Calculated properties

crystal & space group & system & functional & remark & result \\
\hline
L12 TaCo$_3$ & Pm-3m, no. 221 & Sb$_{\mathrm{Ta}}$ center, 12.5% Sb & DFT-r2SCAN & - & DOS near E$_F$ (about ±0.4 eV) 0.843 states/eV per atom \\
HfTiN & P3m1, no. 156 & - & SG4 & - & DOS near E$_F$ (about ±0.4 eV) 0.777 states/eV per atom \\
SrCa4Ag2 & P21/m & neutral Ca vacancy (3-fold site), 28-atom cell, from the pure elements & DFT-r2SCAN & - & formation energy E$_f$ 1.42 eV \\
ScSnO$_2$ & R-3m, no. 166 & Va$_{\mathrm{Sn}}$[0] center, 28-atom cell, from the pure elements & GAM & doubtful: it includes the strain energy of another functional's geometry & formation energy E$_f$ 0.27 eV \\